Calculated properties

HSE06-D3(BJ)//r2SCAN+rVV10 predicts that the etch step (*O)2Si(OH)2 + H2O(g) + H2O(g) → (*O)Si(OH)3 + *OH + H2O(g) (H2O breaking the Si-O back bond, with a second H2O as the proton's relay) on hydroxylated (0001) surface of α-quartz SiO₂ with 9.7 geminal Si-OH groups per nm² (1.44 nm² cell) (remark: not checked against measurements; a better way to the gas may need less) has an E_des of the gaseous product of 0.59 eV.
RPBE//r2SCAN+rVV10 gives the etch step (*Si)3Si• + Cl2(g) → (*Si)3SiCl + Cl(g) (the dangling bond taking Cl from Cl2) on Si(111), with one H on each top Si atom (1.15 nm² cell) (remark: not checked against measurements; other bonds change too) an E_des of the gaseous product of 1.14 eV.